{"formula": "hexagonal ReB2", "xc": "DFT (PBEsol)", "(ρλ)_c [10⁻¹⁶ Ω m²]": 6.178}
{"formula": "beta-MgPd3", "sg": "Pm-3m", "xc": "DFT (PBEsol)", "formation energy from the elements [eV per atom]": -0.5}